DFT (r2SCAN) predicts that Ba3In4O9 in R32 has a bulk modulus of 121 GPa. r2SCAN+rVV10 predicts that LiGaPo2 in I-42d has a density of 6.34 g/cm³, an energy above competing phases of 18 meV/atom and a cohesive energy of 2.87 eV/atom.